Computed values

formula, system, theory, remark, mixing energy relative to isostructural VSSe and NbSSe sheets [meV/atom]
NbS4Se4V3, 2D sheet, RPBE, doubtful: it includes the strain energy of another functional's geometry, 2.038